* reactant complex of the gas-phase reaction HN(CH3)2 + Si(OH)(OSiH3)3 → H2O + Si(OSiH3)3(N(CH3)2), singlet; second reactant: a molecular model of a lone silanol; surface modeled: silica: ωB97X-D3(BJ) Si-N internuclear distance for the bond formed in going from reactants to products 3.20 angstrom, Mayer bond index of the Si-N bond that the reaction creates 0.00
* isolated slab with 8 metal-atom layers built from bulk P42/nmc HfO2 in the (100) orientation, Miller indices referred to a 3.6 × 3.6 × 5.2 Å cell, under +1.5% biaxial strain, clean surfaces: HSE06 on r²SCAN+rVV10 geometries (remark: not checked against measurements; the film left that phase as it relaxed, and what it became depends on the search; the k-mesh can miss a band edge) IP (average of both sides) 6.75 eV, χ (mean of both faces) 1.41 eV, calculated bandgap (counting any surface states) 5.3 eV
* clean (110) surface of NiAl, C atom (in C2H6In; bonded to 3 H and In; one of 2 alike) of reacted InMe3 (split into C2H6In (on Al and Ni) and CH3 (on Al and Ni)), θ = 1.08 nm⁻²: r²SCAN ΔSCF on r²SCAN+rVV10 geometries (remark: its lab check passed, but had no case like this; other products may be lower) binding energy E_b of the carbon 1s level with respect to the Fermi energy after calibration to one experimental line 283.13 eV
* reaction COH* → OH* + C* on Sc/Si-terminated ScSi(010) (axes c < a < b): harmonic transition-state theory on RPBE//rev-vdW-DF2 (remark: no saddle, as the path falls straight to the products) base-10 logarithm of the per-site reverse rate constant in s⁻¹ at 300 °C and unit coverages -1.4
* [NbO(C2O4)(OH)2(H2O)]⁻ dissolved in water, distorted octahedral, singlet, ligand bound by 2 carboxyl O; ligand, in any protonation state: oxalate: B3LYP-D4/C-PCM with no outer waters maximum harmonic vibrational wavenumber 3834 cm⁻¹
* Ge_2Si≡Ge• centre near the interface of SiO2 on relaxed Si0.25Ge0.75(001), 0.5 Å into the Si0.25Ge0.75 from interface 2, total charge 0, reaction: Ge-H → bare Ge + H in a nearby bond: DFT (r2SCAN) (remark: one path at one site in one model; the products have a lower arrangement; only H's modes are counted; the same calculation in HSE06 missed its lab check) zero-point energy of the transition state minus that of the reactant state, with hydrogen -0.056 eV, ZPE correction to E_a,fwd with D in place of H -0.040 eV, zero-point energy correction to the reverse barrier for hydrogen -0.072 eV, zero-point vibrational energy correction to the reverse activation barrier, deuterium isotope -0.051 eV, ZPE correction to the reaction energy (H) 0.016 eV, zero-point energy contribution to ΔE of reaction, with deuterium 0.011 eV
* α-cristobalite SiO2(101) terminated by 4.9 non-geminal single silanol groups per nm², reaction O-H* + AlMe3 → O-AlMe2* + CH4 (first ligand exchange), 1.63 nm² surface cell: ωB97M-V//r²SCAN+rVV10 with a CCSD(T) cluster correction (remark: not checked against measurements) E_ads before reaction (negative = bound) -1.07 eV, reaction energy ΔE, separated reactants → separated products -2.50 eV, reaction energy ΔE, separated reactants → adsorbed products (before desorption) -2.66 eV, product desorption energy 0.17 eV
* LaRu2P2 [I4/mmm], geometry optimized at the r²SCAN level: DFT (r2SCAN) ⟨v_F⟩ 5.32 ×10⁵ m/s
* gaseous ZrH2F, name: fluorodihydridozirconium: ωB97X-D3(BJ) zero point energy (ZPE) 0.322 eV
* single Al-for-Si substitution 0.6 Å under the mixed Co–Si termination of CoSi(100): rev-vdW-DF2 (remark: this method missed its lab check on pure metals; the clean slab may be magnetic) Al-for-Si substitution energy vs. solid aluminum and silicon 0.06 eV
* the reaction Rh(C2H4)2Cp(g) + 3/2 SiH2Cl2(g) → RhSi(s) + CpH(g) + 1/2 SiCl2(g) + 2 C2H4(g) + 2 HCl(g): CCSD(T) with measured sublimation enthalpies and rev-vdW-DF2's formation energy of the solid ΔH(298 K) of reaction 0.66 eV
* diamond cubic Si, Pd_Si defect, total magnetic moment 0 μB for q = 0 and 1 μB for q = -1: HISS (remark: the spin is unsure; such values missed their lab check) E_em for electron capture at q = 0 (vertical, if radiative) 0.21 eV, vertical photoionisation energy for electron release from charge state -1 0.55 eV, vertical luminescence energy for valence-band hole capture, initial defect charge -1 0.87 eV, vertical valence-band-to-defect transition energy, initial charge 0 1.21 eV
* the reaction CH3N(C)CH2CN(CH2)CH3* → CH3N(C)CH2CN(CH)CH3* + H* on Ni(111): r²SCAN+rVV10//rev-vdW-DF2 (remark: not checked against measurements) ΔE_rxn (species adsorbed separately) -0.05 eV
* interstitial metal atom, Y, in a-SiN:H with hydrogen concentration of 20 at.%, defect charge +2, E_F at mid-gap, mean over cells (lowest-energy site in each): DFT (r2SCAN) (remark: not checked against measurements; the glass is a bond-switching model; charge or spin leaves the guest in some cells) E_sol vs. bulk Y -0.16 eV, solution energy relative to an isolated Y atom -4.27 eV
* the reaction BCl* → B* + Cl* on Cu(111): harmonic transition-state theory on rev-vdW-DF2 (remark: this method missed its lab check on barriers) log10 of the rate constant of the forward reaction in s⁻¹ at 200 °C -4.2, log10 of the rate constant of the forward reaction in s⁻¹ at 300 °C -1.3, log10 of the rate constant of the forward reaction in s⁻¹ at 400 °C 0.8, base-10 logarithm of the per-site reverse rate constant in s⁻¹ at 300 °C and unit coverages 8.1
* short-circuited WN(0001)/HfO2(111)/WN(0001) capacitor with a polar Pca2_1 film and W-terminated electrodes, 6 cation layers, mismatch taken up by straining the NiAs-type WN, abrupt interfaces, no domain walls, P = 0 taken at cubic fluorite: LDA on r²SCAN+rVV10 geometries (remark: the same calculation in HSE06 missed its lab check; the electrode is strained by up to 5.0%) n-type SBH (polarization away from the interface) 1.31 eV, electron Schottky barrier height with polarization pointing toward the interface 1.96 eV, p-type SBH (polarization away from the interface) 2.97 eV, hole SBH at the interface on the head side of the polarization vector 2.31 eV
* Si dangling bond backed by two C and one N near the nitrided SiO2/4H-SiC(11-20) interface, 0.6 Å into the 4H-SiC from interface 1, total charge 0, reaction: Si-H + H2O → Si-OH + H2: hybrid DFT (HSE06) (remark: one path at one site in one model; not checked against measurements) E_a,fwd 1.10 eV, back-reaction barrier, E_b,rev 1.45 eV, ΔE = E_final − E_initial -0.35 eV
* TiB2 [P6/mmm], W_Ti defect: DFT (r2SCAN) (remark: not checked against measurements; may not be converged with the cell's size) E_sol(W), μ_W = E_bulk(W), μ_Ti = E_bulk(Ti) 2.27 eV
* orthorhombic Ta3N5, Ti_Ta defect, 4c Wyckoff site, 6 N neighbors, mean distance 2.08 Å: DD-RSH-CAM (remark: this method missed its lab check) upper limit of the stable charge-state range 3 e, lowest stable charge state -1 e
* surface reaction SiCl(ads) → Cl(ads) + Si(ads) on Mo(110): harmonic transition-state theory on rev-vdW-DF2 (remark: this method missed its lab check on barriers; the saddle is mainly another motion than the bond's breaking) log10 of the rate constant of the forward reaction in s⁻¹ at 200 °C 8.4, log10 of the rate constant of the forward reaction in s⁻¹ at 300 °C 9.0, log10 of the rate constant of the forward reaction in s⁻¹ at 400 °C 9.5, base-10 logarithm of the per-site reverse rate constant in s⁻¹ at 300 °C and unit coverages 2.1
* gaseous WCp, name: (cyclopentadienyl)tungsten: PBE0-D3(BJ)//ωB97X-D3(BJ) (remark: not checked against measurements; a ground state's spin is unsure) vertical detachment energy of the anion 0.66 eV
* H_i in amorphous InGaZnO4 with a low mass density of 5.24 g/cm³, 168-atom supercell, sample 1: hybrid DFT (HSE06) (remark: a learned potential made the glass; the activation energy is too high, to judge by measurements) long-range diffusion barrier relative to the most stable site, q = +1 1.21 eV
* [Ga(C6H5O)(H2O)5]2+ cation in aqueous media, octahedral, singlet, ligand bound by 1 phenolic O; ligand, in any protonation state: phenolate: B3LYP-D4/C-PCM with no outer waters maximum harmonic vibrational wavenumber 3802 cm⁻¹
* gas-phase dissociative electron attachment e⁻ + Sn(allyl)Cl3 → SnCl3 + allyl⁻: ωB97M-V//ωB97X-D3(BJ) (remark: not checked against measurements) reaction threshold energy from thermochemistry at 0 K 1.75 eV
* single lithium adatom on suspended monolayer PtSe2 (1T polytype) without defects: r²SCAN+rVV10 (remark: this method missed its lab check) binding strength at the deepest site, measured from the isolated atom (positive if bound) 2.09 eV, transition-state energy for penetration relative to the free atom -0.22 eV, formation energy at the most stable site, referenced to bulk Li -0.47 eV, energy of the penetration transition state referenced to bulk Li 1.40 eV
* MFM capacitor at 0 V (ferroelectric: Pca21 ZrO2 (111), both electrodes: Si-terminated NiSi2 (111)), ferroelectric: 6 cation layers, single domain, electrodes: fluorite-type NiSi2 strained to the ferroelectric, interfaces: abrupt, polarization reference: cubic fluorite: PBEsol on r²SCAN+rVV10 geometries (remark: the same calculation in HSE06 missed its lab check; the electrode is strained by up to 5.6%) n-type SBH (polarization away from the interface) 0.67 eV, electron Schottky barrier height with polarization pointing toward the interface 1.02 eV, p-type SBH (polarization away from the interface) 3.17 eV, hole SBH at the interface on the head side of the polarization vector 2.82 eV
* the reaction CHCHC(CHC)CHC* → CCHC(CHC)CHC* + H* on Co(0001): optB88-vdW//rev-vdW-DF2 (remark: not checked against measurements) ΔE_rxn (species adsorbed separately) 0.05 eV
* In-Ga-Zn oxide (amorphous, 1:3:2 metal atomic ratio), O atom (bonded to 1 In and 2 Ga; 3.04 Å from the defect) at interstitial H (charge -1; as H on metal; nearest metals In at 1.8 Å, Zn at 2.2 Å, Zn at 2.9 Å, Zn at 2.9 Å and Ga at 3.1 Å): HSE06 on r²SCAN geometries (remark: such values missed their lab check; a learned potential made the glass; usually not the lowest form at this charge; includes a lasting rearrangement of the glass) NQCC C_Q for ¹⁷O 4.78 MHz
* otherwise Cl-covered Si(001)-2×1, reaction SiCl2(g) → SiCl2* (addition to dangling bonds; the Si atom bridges the two sites) at the two atoms of one dimer (bare Ge and bare Ge), 2.36 nm² cell: r²SCAN+rVV10 (remark: not checked against measurements; one of the step's bonds has already formed) E_ads before reaction (negative = bound) -1.45 eV
* hexagonal La2O3, N_O defect, charge-state-specific ground-state geometry: hybrid DFT (HSE06) (remark: its two charges lie on unlike sites or axes; not checked against measurements) acceptor ionization energy (-1/0) 2.32 eV, pressure coefficient of the (0/-1) charge transition level with respect to the valence band edge 0 meV/GPa, pressure dependence of the (0/-1) level depth below E_C, d(E_C − E_T)/dP 5 meV/GPa
* perovskite BaTiO3 with 1 Ti substituting for Ba and 1 Ba vacancy per 8 formula units, most favorable arrangement found, cell and ions relaxed, space group Pm, pseudo-cubic axes with a ≤ b ≤ c, monodomain fixed-strain response at 0 K: r²SCAN+rVV10 with PBEsol's Born charges and ε∞ (remark: this method missed its lab check; a very soft mode makes the permittivity uncertain along one axis; the cell is polar, so this may be a frozen ferroelectric's response) mean zero-frequency dielectric permittivity ε(0) 93.1, static k-value in the a direction 216, static κ along the b axis 49.1, total (ionic + electronic) dielectric constant in the c direction 14.5
* an N dangling bond (backed by two Si) near the interface of Si2N2O on Si(001), 0.4 Å into the amorphous Si2N2O from interface 1: hybrid DFT (HSE06) (remark: one site in one model; the defect moves or rebonds away from this site; this method missed its lab check) E(+1/0) − E_V, with E_V of Si 0.61 eV